Crystal	Space group	Case	Method	Remark	Result	lab value
In2BiTe3	P-3m1	(10-10) surface, 7.7 Å film	MACE-MPA-0 (machine-learned potential)	-	surface energy σ 0.21 J m-2	-
Ge1 S1 Se5 Sn2	-	two-dimensional (2D) nanosheet	PBE	doubtful	ionization potential (IP) 5.76 eV	-
Ir1 O4 Rh1	Cmmm, no. 65	-	RPBE	-	density of states within about 0.4 eV of the Fermi energy 0.523 states/eV per atom	-
hexagonal tungsten disilicide(0001) surface	-	6.6 Å thick film	rVV10	-	vacuum work function 4.56 eV	WSi2 (I4/mmm): work function = 4.7 eV (approximate mid-value of reported values)
PbSiGe3C5	R3m	-	PET-OMat-S (machine-learned potential)	-	atomic volume 13.1 Å³ per atom	-
C1 Mo1 N1 Zr1(112̄0) surface	P3m1, no. 156	7.5 Å thick film	LDA	-	⟨d_NN⟩ 2.088 Å; film thickness measured between the outermost atomic centers 6.179 Å; closest atom–atom distance 1.977 Å	-
C40 HfSn₂(0001) surface	-	10.1 Å thick film	PET-MAD-S 1.6 (machine-learned potential)	-	surface energy σ 1.31 J m-2	-
Hf1 N1 W1	P31m, no. 157	carbon substitutional on nitrogen (C_N) (site 1 of 2), with 16.7% carbon	LDA	-	density of states within about 0.4 eV of the Fermi energy 0.304 states/eV per atom	-
Si5Ge3	P-43m	In substituting for Si (next to 4 Si), 20% In	PBEsol0	-	computed largest E_g near the Fermi energy 0.245 eV; computed highest occupied to lowest unoccupied eigenvalue gap 0.000 eV	-
chalcopyrite copper indium diselenide(110) surface	-	8.2 Å thick film	revPBE+D3	-	electron affinity (EA) 4.16 eV	CuInSe2 (I-42d): electron affinity = 4.58 eV
Hf2 S4 Te2 Zr1	C2/m, no. 12	-	r²SCAN+D3(BJ)	-	Hill shear modulus 19.70 GPa; polycrystalline Young's modulus (Hill) 48.35 GPa; max. Γ phonon freq. (computed cell) 316.7 cm⁻¹; polycrystalline Poisson's ratio ν (Hill average) 0.227; speed of sound (longitudinal, polycrystalline) 3.088 km s⁻¹; transverse elastic wave velocity in the polycrystal 1.835 km s⁻¹	-
Co1 Ru1 Si2	-	thin (100)-oriented layer, ~9 Å thick, outermost Ru replaced by Pt	r2SCAN	doubtful	vacuum work function 4.92 eV	-
Ni1 Si2 Ti1(100) surface	Pmmn, no. 59	3.8 Å thick film	PBE	-	vacuum work function 4.78 eV	-
Cd1 Mn1 Te2(112̄0) surface	P3m1, no. 156	4.5 Å thick film	PBE	not the ground state	highest spin moment of any atom 4.696 μ_B	-
ordered Mg₀.₂₅Hg₀.₂₅Zn₀.₅S	P3m1, no. 156	arsenic substitutional on sulfur (As_S) (next to 3 Hg and 1 Zn), substitution level 1/16	PBE	-	substitution energy E_sub 1.44 eV	-
Ga3NO3	P63/m	(0001) surface, 7.8 Å film	PBEsol	-	ionization potential (IP) 5.36 eV	-
ordered W₀.₅Mo₀.₅S₀.₅Se₁.₅	Cm, no. 8	two-dimensional (2D) nanosheet, thickness of 2 layers	PBE	-	directionally averaged hole effective mass (harmonic mean) 1.122 m₀	-
ordered Mg₀.₅Zn₀.₅GeO₃	R3, no. 146	neutral antisite magnesium on the germanium sublattice (Mg_Ge) (site 2 of 2), simulation box of 40 atoms	PBE	-	net magnetic moment of the simulation cell (spin only) 1.999 μ_B; highest spin moment of any atom 0.167 μ_B	-
palladium(001) surface	Fm3̄m, no. 225	15.5 Å thick film	PBEsol	-	density of states within about 0.2 eV of the Fermi energy 2.180 states/eV per atom	-
Re1 S3 Te1 V1	Pmn2₁, no. 31	two-dimensional (2D) nanosheet, 1-layer slab	PBE+rVV10L	-	computed bandgap 0.89 eV	-
ordered Hf₀.₅Ti₀.₅WSi₂	Pm, no. 6	germanium substitutional on silicon (Ge_Si) (site 1 of 8), substitution level 1/16	r2SCAN	-	substitution energy E_sub 0.62 eV	-
Bi3 S6 Sb1	-	two-dimensional (2D) nanosheet	PBEsol	-	cell length a 3.951 Å; cell parameter along the b axis 6.866 Å; ⟨d_NN⟩ 2.707 Å; distance between the outermost atomic planes 6.579 Å; mean S–neighbor distance (3 nearest neighbors) 2.769 Å	-
Au1 Pt1	R3̄m, no. 166	-	r2SCAN	-	density of states within about 0.2 eV of the Fermi energy 0.513 states/eV per atom; avg. Fermi velocity v_F 7.266 10⁵ m/s	-
Al1 B1 P2	P4̄m2, no. 115	silicon substitutional on phosphorus (Si_P), substitution level 1/16	PBEsol	-	cell length a 3.455 Å; c 5.278 Å; ⟨d_NN⟩ (dopant site, 2-fold coordination) 2.067 Å; lattice volume change on a per-atom basis 0.096 %	-